Simulation summary

wurtzite-type Al0.75Sc0.25N containing Hf at 6.25% of cation sites and charge-balancing cation vacancies at 2.08% of cation sites, (0001)-oriented film at +1% epitaxial strain, biaxial, one Al32Sc12Hf3N48 special quasirandom structure, uniform switching through the hexagonal layered (h-BN-type) phase; r2SCAN (remark: the same calculation in r2SCAN+rVV10 missed its lab check; real films switch at far lower fields); ideal coercive field from the steepest point of the switching energy profile, forward: 17.2 MV/cm; intrinsic coercive field from max. dE/dP along the path, backward switching: 16.6 MV/cm
amorphous In-Ga-Zn oxide (In:Ga:Zn = 1:4:1), O atom (bonded to 3 Ga; 2.59 Å from the defect) at an O vacancy holding one H (charge -1; as H on metal; the missing O was bonded to 1 In and 3 Ga; nearest metals Ga at 1.8 Å, Ga at 2.0 Å, In at 2.5 Å, Ga at 2.5 Å and Ga at 3.1 Å); LAK on r2SCAN geometries (remark: such values missed their lab check; a learned potential made the glass; metals trap two of the electrons, and in HSE06 such forms are almost never as stable as charge +1); oxygen-17 quadrupolar coupling C_Q: 4.89 MHz
XeF2 precursor or reactant on an unpassivated β-Ga2O3(010) surface, adsorbed as the whole molecule, 0.73 per square nanometre; r2SCAN+rVV10 (remark: the surface is metastable, as it has a lower form; at best metastable, as a reacted form is lower in r2SCAN+rVV10); substrate deformation energy E_def,sub: 0.22 eV; adsorbate deformation energy: 0.17 eV; adsorbate-surface interaction energy relative to the deformed fragments: -1.57 eV; nonlocal dispersion contribution to the adsorption energy: -0.21 eV; ΔZPVE upon adsorption: 0.02 eV; maximum adsorbate vibrational wavenumber (harmonic approximation): 556 cm-1
reaction [As(C2O4)(OH)4]⁻(aq) + C2H2O4(aq) ⇌ [As(C2O4)2(OH)2]⁻(aq) + 2 H2O, ligand, in any protonation state: oxalate; DLPNO-CCSD(T)/CBS//B3LYP-D4 plus ωB97M-V/SMD solvation with no outer waters (remark: not checked against measurements, and ωB97M-V/SMD's mean absolute error on binding constants is 9.3 log units); common logarithm of the reaction equilibrium constant at 25 °C: 5.1
non-crystalline Co50W50, melt-and-quench model, FM starting guess for the moments; r2SCAN on PBEsol geometries (remark: this functional tends to overestimate metals' moments; a learned potential made the glass); mean local moment magnitude: 0.45 μB; largest local magnetic moment magnitude: 1.60 μB
substitutionally H-doped MgZnO2 (Pmc21), H_O on 1.56% of the O sites, 6.6×10²⁰ cm⁻³, ordered alloy, periodic array of neutral dopants, site beside 2 Mg and 2 Zn, at the undoped r2SCAN lattice, site symmetry m, no spin-orbit coupling; TASK on r2SCAN geometries (remark: not checked against measurements; another form is close in energy, and other methods may prefer it); ΔE_V on doping (host-core aligned): -0.012 eV; valence-band-edge spectral weight after doping: 92 %; H share of the VB edge: 0.0 %; doping-induced conduction band edge shift (aligned at the host cores): 0.035 eV; retained spectral weight at the conduction band minimum (CBM): 98 %; H contribution to the conduction band minimum: 1.1 %
SiH3N(CH3)2* → SiH2N(CH3)2* + H* on the Si-terminated CoSi2(111) surface with 3.6 N(CH3)2/nm² preadsorbed, supercell area of 1.12 nm²; r2SCAN+rVV10//rev-vdW-DF2 (remark: the same calculation in rev-vdW-DF2 missed its lab check on clean surfaces' barriers); activation energy from the adsorbed reactant: 0.76 eV; transition-state energy relative to the gas-phase reactant: 0.26 eV
a-In–Ga–Zn–O with cation ratio In:Ga:Zn = 2:1:3, O atom (bonded to 4 Zn; 2.77 Å from the defect) at an O vacancy holding one H (charge -1; as H on metal; the missing O was bonded to 1 In and 2 Zn; nearest metals Zn at 1.2 Å, In at 1.8 Å, Zn at 2.0 Å, Zn at 3.2 Å and Zn at 3.3 Å); LAK on r2SCAN geometries (remark: such values missed their lab check; a learned potential made the glass; it may ionize in a larger cell; metals trap two of the electrons, and in HSE06 such forms are almost never as stable as charge +1); oxygen-17 quadrupolar coupling C_Q: 2.00 MHz
additional titanium atom in the amorphous AlN matrix, defect charge +2, E_F at mid-gap, mean over cells (lowest-energy site in each); r2SCAN+rVV10 on r2SCAN geometries (remark: not checked against measurements; a learned potential made the glass); heat of solution relative to bulk Ti: 0.26 eV; insertion energy relative to an isolated Ti atom: -4.62 eV
shorted capacitor of polar (Pca21) Hf0.5Zr0.5O2 (001) on Ti-ended TiN(111) and under Ir(111), 8 cation planes thick, ordered alloy, rock-salt TiN and fcc Ir strained to fit the film, abrupt single-domain model, polarization counted from cubic fluorite; r2SCAN+rVV10 (remark: not checked against measurements; the top electrode is strained by up to 6.9%; such voltages were far off in lab checks, mostly with the wrong sign); built-in voltage V_bi (top minus bottom electron barrier, D = 0): 1.67 V
non-crystalline In-Zn oxide of metal composition In:Zn = 1:2, Zn atom (bonded to 4 O; 3.53 Å from the defect) at interstitial H (charge -1; as H on metal; nearest metals Zn at 1.6 Å, In at 2.2 Å, Zn at 2.4 Å, Zn at 3.1 Å and In at 3.3 Å); HSE06 on r2SCAN geometries (remark: such values missed their lab check; a learned potential made the glass; usually not the lowest form at this charge); C_Q (e²qQ/h) of ⁶⁷Zn: 29.7 MHz
two-step (AB) thermal ALD of Mo on single-crystal Mo(110), A = Mo(CO)6, B = N2H4, doses: 10 Pa for 2 s then 100 Pa for 10 s, with 5 s purges; a mean-field microkinetic model on rev-vdW-DF2 (worse than guessing on published processes) (remark: this model missed its lab check; the model has no sink for the precursor's carbon, so any that stays limits growth; saturation is unsure, as dense layers rebuild the surface; unlimited, CVD-like growth from an endless supply of gas, with solid C favoured; the precursor alone deposits more if its residues can form a compound); net Mo GPC at 300 °C: 2300 atoms/nm²
gas-phase dissociative electron attachment e⁻ + Sc(NMe2)2(OH) → Sc(NMe2)(OH)⁻ + NMe2; r2SCAN-D4//ωB97X-D3(BJ) (remark: not checked against measurements); thermochemical threshold at 0 K: 3.02 eV
the aqueous cleavage of the Si-O bond of Si(NH2)2(OH)-OSiH3 (a cluster model of silicon oxynitride) by HO2⁻ (keeping its O-O bond), 3 further explicit waters, etchant at 1 mol/L, associative path; r2SCAN-D4/SMD//B3LYP-D4 (remark: this method missed its lab check); reactant-complex free energy at 25 °C, referenced to the free reactants: -6.8 kJ/mol; first transition-state free energy with respect to infinitely separated reactants (silicon–oxygen bond formation and hydrogen transfer, 25 °C): 39.0 kJ/mol; free-energy difference at 25 °C (first intermediate, an adduct, minus separated reactants): 5.2 kJ/mol; relative Gibbs energy of TS2 (hydrogen transfer, 25 °C, separated reactants as zero): 12.3 kJ/mol; ΔG(IM2) relative to isolated reactants (adduct, T = 25 °C): -11.7 kJ/mol; Gibbs energy of the third activated complex (Si-O bond forming) minus the summed Gibbs energies of the individual reactants at 25 °C: 28.9 kJ/mol
Al3Sc (space group Pm-3m), Y migration by the vacancy mechanism, starting from Y on Al's site and a vacancy of Al, whose lowest pair has Y moved to Sc's site; RPBE on r2SCAN geometries (remark: not checked against measurements; activation energies built on it missed their lab check); 3D migration barrier: 1.56 eV; E_saddle,max (solute hops) − E_min (solute–vacancy pair): 1.56 eV
Ti(NMe2)4 adsorbed on Si(111), with one Cl on each top Si atom, adsorbed as the whole molecule, 0.87 per square nanometre; r2SCAN+rVV10 (remark: not checked against measurements; the gap nearly closes, so it's sensitive to the cell and method); E_ad (negative values indicate attraction to the surface): -0.56 eV
AlN:Ca,Ti (16.7 and 16.7 cat%, respectively), layered hexagonal structure with the layers fixed flat, film constrained in plane to the (0001) net of the wurtzite phase, equibiaxial strain 0%, alloy modeled by one Al32Ca8Ti8N48 SQS; r2SCAN (remark: not checked against measurements); energy above the wurtzite film: 343.6 meV per formula unit
W (space group Im-3m), randomly placed Mg atoms on W sites, 3.0 per 100 lattice sites; LDA on PBEsol geometries; electronic density of states at the Fermi energy, N(E_F): 0.43 states/(eV atom)
Ga-O bond breaking by H2O2(aq), without O-O scission, in Ga2O3 modeled as a Ga(OH)F(H2O)-OGa(OH)2(H2O) cluster, 3 additional explicit water molecules, 1 M etchant, pathway in which the metal first binds the incoming group; r2SCAN-D4/SMD//B3LYP-D4 (remark: this method missed its lab check; the metal has fewer neighbors than in many solids, so may react far more easily than its film; the metal may hold too few waters; ωB97M-V's barriers on metals are below measured ones; forms with a further bridge, which can be much lower, were left out); Gibbs energy of activation at 25 °C taken as the largest increase from the reactants or any preceding minimum: 35.3 kJ/mol; log10 of the reaction rate per bond in 1/s from the Eyring equation at 25 °C with 1 M etchant: 6.6
bare (10-10) face of GaN, C atom (bonded to O and Mo, and to N of the surface) of intact adsorbed Mo(CO)6, adsorbate coverage of 1.01 per nm²; r2SCAN ΔSCF on r2SCAN+rVV10 geometries (remark: its lab check passed, but had no case like this; less sure, as electrons probably drifted into a level that the hole pulls down); BE(C 1s) relative to E_vac of the surface prior to adsorption (single-line experimental calibration): 291.73 eV
NiSi(010) (clean surface, Pnma indexing, b = shortest axis), W atom (in Cl4W; bonded to 4 Cl, and to Si and Ni of the surface) of reacted WCl5 (split into Cl4W (on Ni and Si) and Cl (on Si)), adsorbate coverage of 0.89 per nm²; PBEsol ΔSCF on r2SCAN+rVV10 geometries (remark: its lab check passed, but had no case like this; the thin slab distorts; the surface is metastable, as it has a lower form; its calibration, in a metal, may not carry over; other products may be lower; about the mean of a spin-split line; less sure for a transition metal in a compound); W 4f7/2 binding energy (referenced to the Fermi level, calibrated to one measured line): 31.86 eV
ruthenium (space group No. 225), uniaxial tension along [100] superimposed on a constant hydrostatic pressure of 4 GPa, other stress components relaxed, stress and strain relative to the hydrostatic state; r2SCAN (remark: past the first instability in r2SCAN); true stress in tension at 7.5% strain: 25.4 GPa; true stress in tension at 10% strain: 32.6 GPa; true stress in tension at 12.5% strain: 39.2 GPa; true stress in tension at 15% strain: 44.5 GPa; true stress in tension at 17.5% strain: 48.4 GPa; true stress in tension at 20% strain: 50.8 GPa
elementary step CH3CHCHCH2* + * → CH2CHCHCH2* + H* on Ir(100); rev-vdW-DF2 (remark: this method missed its lab check); activation energy from the adsorbed reactant: 0.36 eV
HfO2 (polar orthorhombic Pca2₁) doped with Tb on 6.25% of the cation sublattice and charge-balanced by vacancies on 1.56% of O sites, zero pressure, one Hf30Tb2O63 SQS; r2SCAN+rVV10; Z*(Tb), mean: 4.00 e; Z*(Hf), mean: 5.17 e; Z*(O), mean: -2.59 e
hydroxylated MgO(111), with 13.1 bridging OH per nm², reaction O-H* + Si2Cl6 → O-Si(SiCl3)Cl2* + HCl (first ligand exchange; SiCl3 = trichlorosilyl), 0.91 nm² cell; r2SCAN+rVV10; change in outward dipole moment per cell from the pre-reaction to the post-reaction surface (any gaseous product removed): -0.80 e Å
ordinary Si–N bond near the interface between the Si3N4 film and the polar surfaces of Al0.25Ga0.75N, 1.1 Å into the amorphous Si3N4 from interface 2, the N face, (000-1), of Al0.25Ga0.75N against Si3N4, total charge 0, reaction: Si-N + H2O → Si-OH + H-N; HISS (remark: one path at one site in one model; the bonds that change differ from those named; an end point may not be fully relaxed; may include a change elsewhere in the stack; more than one step, with one saddle converged; not checked against measurements); energy barrier from the initial state to the transition state: 1.90 eV
Q³ α-cristobalite SiO2(101) surface (4.9 SiOH nm⁻²), band of the C-C stretch of CH2 bonded to two C (mixed with the skeletal bend at CH2 bonded to two C; C-C stretch of CH2 bonded to C and N; one mode per cell) at the reacting site after the step O-H* + SiMe3(NC4H8) → O-SiMe2(NC4H8)* + CH4, 1.6 nm² surface cell; PBEsol (remark: not checked against measurements; the product may have lower forms; rough, from few k-points); infrared intensity per cell, sum of the two in-plane polarizations: 9.5 km/mol
cubic yttrium oxide (space group No. 206), F–Hf complex (FO–HfY), charge -2, spin 1, on the Y site with 6 O at a mean 2.28 Å, about C1 symmetry, nucleus: F with 4 Y at 2.28 to 2.43 Å and 3 O at 2.56 to 2.61 Å, part of the defect, 4.16 Å from the atom with the most spin; r2SCAN on HSE06 geometries; net spin within the atom's Voronoi cell: 0.028 electrons
non-crystalline InGaZnO4, O vacancy holding one H (charge -1; with two electrons trapped on metals); r2SCAN (remark: not checked against measurements; a learned potential made the glass; without the cell's charged background, about 0.2 eV higher per unit of positive charge; with the core hole its sign may differ; most sites may ionize in a larger cell; some sites aren't minima in HSE06; some sites include a lasting rearrangement of the glass; most sites are probably less stable than at charge +1); initial-state O 1s binding energy shift (averaged over O atoms within 4 Å of the defect, relative to the same atoms in the defect-free structure, mean of 66 sites): -0.06 eV; minimum over 66 defect sites of the mean initial-state O 1s core-level binding-energy shift of O atoms within 4 Å of the defect, relative to the same atoms without the defect: -0.29 eV; initial-state chemical shift of the O 1s binding energy (average for neighbouring O atoms up to 4 Å from the defect, relative to their own defect-free values, upper end of the range over 66 sites): 0.15 eV
a-In–Ga–Zn–O with cation ratio In:Ga:Zn = 3:1:2, O atom (bonded to 2 In, 1 Ga and 1 Zn; 2.77 Å from the defect) at an O vacancy with one H 4.0 Å away (charge -1; as H on metal; the missing O was bonded to 2 In and 2 Zn; the metals nearest to the vacant site are In at 1.3 Å, In at 1.7 Å, In at 2.8 Å, Zn at 3.8 Å and Ga at 3.8 Å); HSE06 on r2SCAN geometries (remark: such values missed their lab check; a learned potential made the glass; metals trap two of the electrons, and in HSE06 such forms are almost never as stable as charge +1); oxygen-17 quadrupolar coupling C_Q: 1.42 MHz
the reaction Co(Me-amd)2* → Co(CH3NC(CH3)NCH2)(Me-amd)* + H* on Co/Si-terminated CoSi(100) precovered with 3.8 I per nm², 1.56 nm² cell, Me-amd: N,N'-dimethylacetamidinate; harmonic transition-state theory on r2SCAN+rVV10//rev-vdW-DF2 (remark: the same calculation in rev-vdW-DF2 missed its lab check on clean surfaces' barriers; the energy of spin polarization is rev-vdW-DF2's; the barrier may be far too high, as the path may not begin at the reactant's lowest pose; the search may have missed a lower arrangement of the layer; the slab's lower magnetic state isn't used; may be too fast, as any rise to the separated fragments isn't counted; may be bound too weakly, as this method favours another spin); base-10 logarithm of the forward reaction rate constant in s⁻¹ at 200 °C: -3.0; base-10 logarithm of the forward reaction rate constant in s⁻¹ at 300 °C: -0.1; base-10 logarithm of the forward reaction rate constant in s⁻¹ at 400 °C: 2.0
non-crystalline Si3N4 functionalized with NH2 at 4.3 groups/nm² and NH at 4.3 groups/nm², Si atom (in a molecule with no bond to the surface; bonded to 2 N and 2 C) of intact adsorbed SiMe2(NMe2)2, adsorbate coverage of 0.86 per nm²; HSE06 ΔSCF on r2SCAN+rVV10 geometries (remark: not checked against measurements; one small patch, and a learned potential made the glass; the surface is metastable, as it has a lower form); ΔE_b(Si 2p3/2) vs. gas-phase (CH3)2Si[N(CH3)2]2 (Si bonded to 2 N and 2 C): -0.58 eV